Computed values

According to HISS + transition-state theory with r2SCAN prefactors, interstitial H in a non-crystalline In-Ga-Zn mixed oxide (In:Ga:Zn = 2:1:2 by moles of metal) (S7 (161-atom structural model)) (remark: a learned potential made the glass; the activation energy is too high, to judge by measurements) has a log10 of the defect's diffusivity in cm²/s (charge +1, at 100 °C) of -21.6, a log10 of the defect's diffusivity in cm²/s (charge +1, at 200 °C) of -17.2, a log10 of the defect's diffusivity in cm²/s (charge +1, at 300 °C) of -14.3 and a log10 of the defect's diffusivity in cm²/s (charge +1, at 400 °C) of -12.3.

According to HISS + transition-state theory with r2SCAN prefactors, H interstitial in low-density amorphous InGaZnO₄ (5.24 g/cm³) (S1 (168-atom structural model)) (remark: a learned potential made the glass; the activation energy is too high, to judge by measurements) has a log10 of the defect's diffusivity in cm²/s (at 100 °C, Fermi level at the conduction band minimum, with trapping at charge -1) of -26.1, a log10 of the defect's diffusivity in cm²/s (at 200 °C, Fermi level at the conduction band minimum, with trapping at charge -1) of -20.6, a log10 of the defect's diffusivity in cm²/s (at 300 °C, Fermi level at the conduction band minimum, with trapping at charge -1) of -17.1 and a log10 of the defect's diffusivity in cm²/s (at 400 °C, Fermi level at the conduction band minimum, with trapping at charge -1) of -14.6.

According to HSE06 + transition-state theory with r2SCAN prefactors, missing oxygen atom in the amorphous Ga₂O₃ network (S7 (180-atom structural model)) (remark: a learned potential made the glass; not checked against measurements; corrected for the glass's own relaxation) has a log10 of the defect's diffusivity in cm²/s (charge +2, at 100 °C) of -21.9, a log10 of the defect's diffusivity in cm²/s (charge +2, at 200 °C) of -17.5, a log10 of the defect's diffusivity in cm²/s (charge +2, at 300 °C) of -14.6 and a log10 of the defect's diffusivity in cm²/s (charge +2, at 400 °C) of -12.6.

According to HSE06 (relaxed in HSE06) + transition-state theory with r2SCAN prefactors, interstitial H in a non-crystalline In-Ga-Zn mixed oxide (In:Ga:Zn = 1:3:6 by moles of metal) (S2 (154-atom structural model)) (remark: a learned potential made the glass; the activation energy is too high, to judge by measurements) has a log10 of the defect's diffusivity in cm²/s (charge +1, at 100 °C) of -18.1, a log10 of the defect's diffusivity in cm²/s (charge +1, at 200 °C) of -14.4, a log10 of the defect's diffusivity in cm²/s (charge +1, at 300 °C) of -12.0 and a log10 of the defect's diffusivity in cm²/s (charge +1, at 400 °C) of -10.3.

At the HISS + transition-state theory with r2SCAN prefactors level, oxygen vacancy in 1:2:1 amorphous In-Ga-Zn oxide (In:Ga:Zn cation ratio) (S4 (171-atom structural model)) (remark: a learned potential made the glass; not checked against measurements; corrected for the glass's own relaxation) shows a log10 of the defect's diffusivity in cm²/s (charge +2, at 100 °C) of -27.6, a log10 of the defect's diffusivity in cm²/s (charge +2, at 200 °C) of -22.2, a log10 of the defect's diffusivity in cm²/s (charge +2, at 300 °C) of -18.6 and a log10 of the defect's diffusivity in cm²/s (charge +2, at 400 °C) of -16.1.

At the DD-PBE0 + transition-state theory with r2SCAN prefactors level, interstitial hydrogen in amorphous gallium zinc oxide (Ga:Zn = 2:1) (S6 (168-atom structural model)) (remark: a learned potential made the glass; the activation energy is too high, to judge by measurements) shows a log10 of the defect's diffusivity in cm²/s (charge +1, at 100 °C) of -18.9, a log10 of the defect's diffusivity in cm²/s (charge +1, at 200 °C) of -15.1, a log10 of the defect's diffusivity in cm²/s (charge +1, at 300 °C) of -12.7 and a log10 of the defect's diffusivity in cm²/s (charge +1, at 400 °C) of -11.0.

According to HISS + transition-state theory with r2SCAN prefactors, interstitial hydrogen in amorphous indium zinc oxide (In:Zn = 5:1) (S7 (174-atom structural model)) (remark: a learned potential made the glass; the activation energy is too high, to judge by measurements) has a log10 of the defect's diffusivity in cm²/s (charge +1, at 100 °C) of -19.1, a log10 of the defect's diffusivity in cm²/s (charge +1, at 200 °C) of -15.3, a log10 of the defect's diffusivity in cm²/s (charge +1, at 300 °C) of -12.8 and a log10 of the defect's diffusivity in cm²/s (charge +1, at 400 °C) of -11.1.

According to r2SCAN + transition-state theory, oxygen vacancy in 3:2:1 amorphous In-Ga-Zn oxide (In:Ga:Zn cation ratio) (S6 (174-atom structural model)) (remark: a learned potential made the glass; not checked against measurements) has a log10 of the defect's diffusivity in cm²/s (at 100 °C, Fermi level at the conduction band minimum, with trapping at charge 0) of -16.9, a log10 of the defect's diffusivity in cm²/s (at 200 °C, Fermi level at the conduction band minimum, with trapping at charge 0) of -13.4, a log10 of the defect's diffusivity in cm²/s (at 300 °C, Fermi level at the conduction band minimum, with trapping at charge 0) of -11.1 and a log10 of the defect's diffusivity in cm²/s (at 400 °C, Fermi level at the conduction band minimum, with trapping at charge 0) of -9.5.

At the HSE06 (relaxed in HSE06) + transition-state theory with r2SCAN prefactors level, oxygen vacancy in amorphous mixed In–Ga oxide, metal ratio In:Ga = 1:1 (S8 (180-atom structural model)) (remark: a learned potential made the glass; not checked against measurements) shows a log10 of the defect's diffusivity in cm²/s (at 100 °C, Fermi level at the conduction band minimum, with trapping at charge 0) of -23.3, a log10 of the defect's diffusivity in cm²/s (at 200 °C, Fermi level at the conduction band minimum, with trapping at charge 0) of -18.7, a log10 of the defect's diffusivity in cm²/s (at 300 °C, Fermi level at the conduction band minimum, with trapping at charge 0) of -15.7 and a log10 of the defect's diffusivity in cm²/s (at 400 °C, Fermi level at the conduction band minimum, with trapping at charge 0) of -13.7.

At the HSE06 (relaxed in HSE06) + transition-state theory with r2SCAN prefactors level, interstitial H in amorphous In-Ga-Zn oxide (In:Ga:Zn = 3:1:1) (168-atom sample no. 3) (remark: a learned potential made the glass; the activation energy is too high, to judge by measurements; corrected for the glass's own relaxation) shows a log10 of the defect's diffusivity in cm²/s (charge +1, at 100 °C) of -17.4, a log10 of the defect's diffusivity in cm²/s (charge +1, at 200 °C) of -13.9, a log10 of the defect's diffusivity in cm²/s (charge +1, at 300 °C) of -11.7 and a log10 of the defect's diffusivity in cm²/s (charge +1, at 400 °C) of -10.2.

At the DD-PBE0 + transition-state theory with r2SCAN prefactors level, interstitial hydrogen in amorphous gallium zinc oxide (Ga:Zn = 5:1) (S2 (174-atom structural model)) (remark: a learned potential made the glass; the activation energy is too high, to judge by measurements) shows a log10 of the defect's diffusivity in cm²/s (charge +1, at 100 °C) of -14.3, a log10 of the defect's diffusivity in cm²/s (charge +1, at 200 °C) of -11.8, a log10 of the defect's diffusivity in cm²/s (charge +1, at 300 °C) of -10.2 and a log10 of the defect's diffusivity in cm²/s (charge +1, at 400 °C) of -9.1.

According to HSE06 + transition-state theory with r2SCAN prefactors, interstitial hydrogen in amorphous indium zinc oxide (In:Zn = 1:3) (S6 (153-atom structural model)) (remark: a learned potential made the glass; the activation energy is too high, to judge by measurements) has a log10 of the defect's diffusivity in cm²/s (charge +1, at 100 °C) of -21.9, a log10 of the defect's diffusivity in cm²/s (charge +1, at 200 °C) of -17.5, a log10 of the defect's diffusivity in cm²/s (charge +1, at 300 °C) of -14.7 and a log10 of the defect's diffusivity in cm²/s (charge +1, at 400 °C) of -12.8.